DFT results

* Zn2HgCdSe4 [Cm, No. 8], ε_[100] = +1%, uniaxial: Stillinger-Weber (force field) lowest optical phonon at the zone centre (negative if imaginary) 60.12 cm⁻¹